DFT results

## amorphous InGaZnO4 of low density (5.53 g/cm³), O atom (bonded to 1 In and 2 Ga; 2.97 Å from the defect) at interstitial H (charge +1; as a hydroxyl; nearest metals In at 2.6 Å, Zn at 2.7 Å, In at 2.8 Å, Ga at 3.0 Å and In at 3.1 Å)
HSE06 on r2SCAN geometries results
remark: such values missed their lab check; a learned potential made the glass
C_Q (e²qQ/h) of ¹⁷O: 6.21 MHz

## α-cristobalite SiO2(101) with 2.4 OSiMe3 and 2.4 OH per nm², reaction O-H* + SiMe3(NMe2) → O-SiMe3* + HNMe2 (first ligand exchange), surface supercell of 1.63 nm²
RPBE//r2SCAN+rVV10 results
remark: r2SCAN+rVV10 missed its lab check on barriers
activation energy from the adsorbed state: 1.09 eV
TS energy vs. separated reactants: 2.49 eV
reverse reaction barrier relative to the adsorbed product state: 1.83 eV
overall energy barrier including desorption (largest rise from any state to a later one): 2.49 eV

## decomposition of Al(N(CH3)2)2F* to Al(N(CH3)2)F* and N(CH3)2* on the Al/Ir-terminated (110) surface of IrAl
optB88-vdW//rev-vdW-DF2 results
remark: this method puts whole depositions too far uphill
ΔE_rxn (species adsorbed separately): 0.30 eV

## SiH2(NHtBu)2 adsorbed on bare Ge(100), with buckled dimers (p(2×2)), 0.39 intact molecules per nm²
rev-vdW-DF2//r2SCAN+rVV10 results
remark: the same calculation in r2SCAN+rVV10 missed its lab check
binding energy to the surface (negative if bound): -1.08 eV